Computed values

crystal & space group & system & functional & remark & result \\
\hline
clean Ru(0001) surface & - & band of the symmetric C-H stretch of CH2 bonded to C and Ru (one mode per cell) at the reacting site after the step Pt(MeCp)Me3 → C9H15Pt* + H* (Pt(MeCp)Me3 dissociates at a C-H bond of the ring's methyl), cell area 1.0 nm² & GGA-PBEsol & not checked against measurements; the product may have lower forms & IR intensity per cell with the field normal to the surface 0.7 km/mol \\
a free-standing (211) film of 5 cation layers cut from antipolar orthorhombic (Pbca) HfO2 & - & indexed on a 10.0 × 5.2 × 5.0 Å cell, with 3 HF taken up on each face per 89 Å² cell & one-shot HSE06 on r²SCAN+rVV10 orbitals and geometries & not checked against measurements & specific surface energy (mean of both faces, relative to the crystal and free HF at 0 K) 0.21 J/m2; energy with respect to the bulk monoclinic (P21/c) phase and isolated HF at 0 K 115.6 meV per cation; polymorph energy of the bulk from which the slab was cut, measured from the monoclinic (P21/c) bulk 56.9 meV per cation; adsorption energy per HF relative to the bare film (negative if favorable) -1.914 eV \\
P substituting for Sc at the coincidence interface of Al$_{3}$Sc(111) with N-terminated wurtzite AlN(000$\bar{1}$) & - & Γ = 1/1.16 atoms/nm², 4:13 interface supercell, twisted by 13.9°, AlN lattice strained 3.2% and 3.2% & GGA-PBEsol & not checked against measurements; an idealized interface, with no sites tried inside the AlN; the solute relaxes over 1 Å off that site & ΔE$_{seg}$ for the lowest-energy segregation site, bulk Al$_{3}$Sc substitutional reference (negative = attractive) -1.51 eV \\
gaseous HfCl2(NMe2)2 & - & name: dichlorobis(dimethylamido)hafnium & binary-encounter-Bethe (BEB) theory on G0W0 levels//ωB97X-D3(BJ) & not checked against measurements & total ionisation cross section σ$_{ion}$ for 70 eV electrons 28.3 Å²; total ionisation cross section σ$_{ion}$ for 100 eV electrons 27.3 Å²; total ionisation cross section σ$_{ion}$ for 200 eV electrons 21.4 Å²; total ionisation cross section σ$_{ion}$ for 500 eV electrons 12.5 Å²; total ionisation cross section σ$_{ion}$ for 1000 eV electrons 7.52 Å² \\
ZrSiO$_{4}$ & I4$_{1}$/amd, #141 & nitrogen–vacancy defect pair (N$_{\mathrm{O}}$–V$_{\mathrm{O}}$), charge 0, spin 1/2, about Cs symmetry, nucleus: Si with 2 O at 1.63 Å and 1 N at 1.64 Å, with the most spin & PBEsol on HSE06 geometries & this charge is never the stable one & Voronoi spin population of the atom 0.410 electrons \\
dissociation of adsorbed IrF$_{5}$ into adsorbed IrF$_{4}$ and F on Ir(100) & - & - & RPBE//rev-vdW-DF2 & - & activation barrier relative to the adsorbed reactant 0.39 eV \\
zinc-blende GaAs & F-43m & Ga on As's site next to Si on As's site, charge -1, Cs symmetry, atom: the defect's Si, with 4 Ga as neighbours & r²SCAN & the structure may be metastable in r2SCAN; a nearby empty level may soften the modes too much & on-site force constant along the stiffest axis (all other atoms fixed) 12.8 eV/Å²; middle eigenvalue of the on-site force-constant matrix with all other atoms held fixed 11.8 eV/Å²; lowest eigenvalue of the single-atom Hessian (all other atoms frozen) 8.87 eV/Å² \\
HF$_{2}$⁻-mediated Si–Si scission of SiF$_{3}$-Si(SiH$_{3}$)(GeH$_{3}$)$_{2}$ (a cluster representing SiGe) in aqueous medium & - & 3 additional explicit water molecules, 1 M etchant, associative mechanism & LC-ωPBE-D3(BJ)/SMD//B3LYP-D4 & this method missed its lab check; the change with temperature is unreliable; a lower path may exist & base-10 logarithm of the per-bond Eyring rate in s⁻¹ at 80 °C and an etchant concentration of 1 mol L⁻¹ 4.0 \\
missing oxygen atom near the interface of o-Hf$_{0.5}$Zr$_{0.5}$O$_{2}$(100) on a-Al$_{2}$O$_{3}$ & - & d = 2.1 Å from interface 1 into the orthorhombic Hf$_{0.5}$Zr$_{0.5}$O$_{2}$ layer, nearest neighbours 2 Hf, 1 Zr & HSE06 & one site in one model & net magnetic moment (spin only) in charge state +1 1 μ_B; minimum cross-vacancy Zr-Hf distance, q = +1 3.68 Å; largest Hirshfeld-projected spin on any one atom, an Zr atom, charge state +1 0.32 μ_B \\
gas-phase protolysis Ta((CH3)3CN)(N(CH3)2)3 + CH3OH → Ta((CH3)3CN)(N(CH3)2)2(CH3O) + HN(CH3)2 & - & - & ωB97X-D3(BJ) & - & singlet TS entropy relative to isolated reactants (T = 298 K, p = 1 bar) -179.3 J/(mol K); ZPE correction to the singlet barrier height measured from the isolated reactants -0.1 kJ/mol \\
reaction Ti(N(CH3)2)3(Cp)* → Ti(N(CH3)2)3* + (Cp)* on Si-terminated C54-TiSi2(111) precovered with 17.6 Ti per nm² & - & surface cell area 1.82 nm² & r²SCAN+rVV10//rev-vdW-DF2 & the same calculation in rev-vdW-DF2 missed its lab check on clean surfaces' barriers; the program warned about an electronic state; it binds differently on the clean surface; the top lies below the separated reactants or products & coverage-induced shift of the transition-state energy from its clean-surface value, both relative to the gas phase -3.72 eV \\
CsCl-type IrAl(110) / one sheet of graphene / CsCl-type IrAl(110) junction & - & listed bottom to top, matched 4:10:4 in surface cells, largest strain 1.4%, twist angles 6° then 6° between close-packed rows of neighbouring layers, using the sheet's zigzag rows & vdW-DF-cx & the same calculation in r2SCAN missed its lab check; an idealized interface & work of adhesion (between the graphene and the upper IrAl) 0.42 J/m² \\
an O vacancy holding one H in amorphous In-Ta oxide (In:Ta = 5:1) & - & - & HISS & a learned potential made the glass; not checked against measurements; in r2SCAN it would probably ionise first at some sites & SD over sites of the lowest one-hop barrier, H moving among the metal atoms, q = +1 0.61 eV; site-to-site standard deviation of the minimum single-hop barrier from metal-bound H to a hydroxyl, q = +1 0.33 eV \\
bare Si(100) p(2×2) surface with tilted dimers & - & Si atom (in C8H21N2Si; bonded to H and 2 N, and to Si of the surface) of reacted SiH2(NHtBu)2 (split into C8H21N2Si (on Si) and H (on Si)), θ = 0.42 nm⁻² & PBEsol ΔSCF on r²SCAN+rVV10 geometries & its lab check passed, but had no case like this; other products may be lower & Si 2p3/2 binding energy (referenced to the vacuum level of the adsorbate-free surface, calibrated to one measured line) 106.08 eV; ΔBE(Si 2p3/2) vs. the substrate peak 1.74 eV \\
the reaction SiH2Cl2* → SiH2Cl* + Cl* on Si-terminated TaSi2(10-12) precovered with 7.9 CH3O per nm² & - & 1.53 nm² cell & harmonic transition-state theory on RPBE//rev-vdW-DF2 & the surface itself rearranges; the layer rearranges into a lower form than its reference; an adsorbed state may be short-lived; it may split as it lands; the layer has a lower arrangement that the search missed; the saddle has no imaginary mode on a rigid slab; counts from the reactant's rearranged layer; the top may be too high, as its layer is in a higher form than the reactant's; the search may have missed a lower arrangement of the layer; may include a further rebuilding of the surface; a lower path, on which other bonds change too, may exist; the barrier may be too low, as DFT didn't follow the whole path; the reactant is unbound in this method, so this means little & log10 of the forward rate coefficient in s⁻¹ at 200 °C -12.8; log10 of the forward rate coefficient in s⁻¹ at 300 °C -8.8; log10 of the forward rate coefficient in s⁻¹ at 400 °C -5.9 \\
ZrCl$_{4}$ on AlN(10$\bar{1}$0) with every top Al capped by one OH and every top N capped by one H & - & 1.08 intact molecules per nm² & r²SCAN+rVV10 & the surface is metastable, as it has a lower form & adsorption-induced deformation energy of the surface 0.77 eV; E$_{def}$(adsorbate) 1.16 eV; interaction energy of the deformed adsorbate and surface -4.32 eV; E$_{c}$^nl contribution to E$_{ads}$ -0.51 eV; ZPE change on adsorption 0.02 eV; highest harmonic vibrational frequency of the adsorbate 377 cm⁻¹ \\